We ran DFT (r2SCAN) on Y2Zr2N3 (space group C2/m, no. 12) and found that its formation energy is -1.7 eV per atom.

We ran r2SCAN+rVV10 on K2SbH (space group I4mm) and found that its formation energy is -0.4 eV per atom.

We ran DFT (r2SCAN) on trihafnium tetranitride (Hf3N4) (space group Pnma, no. 62) and found that its formation energy is -1.9 eV per atom.

When B1 thorium(IV) carbide is calculated with DFT (r2SCAN), the formation energy is -0.4 eV per atom. Experimentally, it has a formation enthalpy of -123.8 kJ/mol (face-centred cubic, 298 K).

When TlY16Ni14PaO56 (space group C2/m) is calculated with r2SCAN+U, the formation energy is -2.3 eV per atom.

We ran DFT (r2SCAN) on Zn3Al6SiP4Se8 (space group P2, no. 3) and found that its formation energy is -0.8 eV per atom.

We ran HSEsol on Li2SeBr6 (space group P4_2/mnm, no. 136) and found that its formation energy is -0.8 eV per atom.

We ran DFT (r2SCAN) on NaBa2Sr2SiS4 (space group P2, no. 3) and found that its formation energy is -1.9 eV per atom.

When NbPd3Te (space group Pmmn, no. 59) is calculated with DFT (r2SCAN), the formation energy is -0.4 eV per atom.

We ran DFT (r2SCAN) on BaNi5Ga3 (space group P4/mmm, no. 123) and found that its formation energy is -0.3 eV per atom.

When CsZr3Bi5 (space group P6/mmm, no. 191) is calculated with r2SCAN+rVV10, the formation energy is -0.4 eV per atom.

When LiTlMg2Zn4S8 (space group P-42m, no. 111) is calculated with r2SCAN+rVV10, the formation energy is -1.1 eV per atom.

We ran r2SCAN+rVV10 on Ge2Si3 (space group P41212) and found that its formation energy is 0.0 eV per atom.

When MgZrSb2 (space group R-3m, no. 166) is calculated with r2SCAN+rVV10, the formation energy is -0.5 eV per atom.

When RbSrRu4As4 (space group P4/mmm, no. 123) is calculated with DFT (r2SCAN), the formation energy is -0.6 eV per atom.

We ran DFT (r2SCAN) on KTlLa2Th2Ti2O12 (space group Pmma) and found that its formation energy is -3.4 eV per atom.

When SnNbO3F (space group P2_1/c, no. 14) is calculated with r2SCAN+rVV10, the formation energy is -2.6 eV per atom.

When Cs2Cu2SnSe4 (space group Ibam, no. 72) is calculated with r2SCAN+rVV10, the formation energy is -0.8 eV per atom.

We ran DFT (r2SCAN) on Ba2LuH3O2 (space group Cccm, no. 66) and found that its formation energy is -1.9 eV per atom.

When Cs2CuInBi2 (space group Ibam, no. 72) is calculated with DFT (PBEsol), the formation energy is -0.2 eV per atom.

When Sc2InO (space group Cmcm) is calculated with DFT (r2SCAN), the formation energy is -1.9 eV per atom.

We ran r2SCAN+rVV10 on Cu2NiCoTe8 (space group P-3m1, no. 164) and found that its formation energy is -0.1 eV per atom.

When ordered Ge0.1Si0.9 (space group I-4, no. 82) is calculated with DFT (r2SCAN), the formation energy is 0.0 eV per atom.

We ran r2SCAN+rVV10 on KNaBaO2 (space group P2_1/m, no. 11) and found that its formation energy is -1.9 eV per atom.